Calculated properties

Within r2SCAN+rVV10, ZnBeTe₂ (Pna2₁) is found to have an elastic constant C44 of 26.9 GPa, an elastic constant C55 of 26.5 GPa and an elastic constant C66 of 32.8 GPa.

Sr₂Sc₂O₅ (C2/m) was studied in r2SCAN, where its elastic constant C11 equals 174 GPa, its elastic constant C12 equals 90.0 GPa, its elastic constant C13 equals 31.0 GPa, its elastic constant C22 equals 231 GPa, its elastic constant C23 equals 91.0 GPa and its elastic constant C33 equals 140 GPa.

Within r2SCAN, TaW (P2₁/m) is found to have an elastic constant C11 of 318 GPa, an elastic constant C12 of 220 GPa, an elastic constant C13 of 204 GPa, an elastic constant C22 of 358 GPa, an elastic constant C23 of 205 GPa and an elastic constant C33 of 380 GPa.

K₂EuGeSe₅ (P2₁/c) was studied in r2SCAN+rVV10, where its elastic constant C44 equals 10.9 GPa, its elastic constant C55 equals 16.6 GPa, its elastic constant C66 equals 11.6 GPa, its elastic constant C15 equals 0.3 GPa, its elastic constant C25 equals -3.7 GPa and its elastic constant C35 equals 3.0 GPa.